First-principles data

[r2SCAN+rVV10] OH-terminated α-cristobalite SiO2(101) with 4.9 single Si-OH groups per nm², loss peak (mostly the O-H stretch of OH bonded to La) in the infrared difference spectrum (after less before, reacting groups only, field normal to the surface, 20 cm-1 line width) of the step La-O-H* + Hf(NMe2)4 → La-O-Hf(NMe2)3* + HNMe2 (earlier: LaCp3 binds at O-H and loses Cp as CpH, then H2O replaces the grafted group's Cp with OH, releasing CpH (twice)), in-plane cell area of 1.6 nm² (remark: not checked against measurements; other bonds also changed, which the equation doesn't show; the product may have lower forms): IR intensity loss per cell (equivalent single line of the same peak height) = 45 km/mol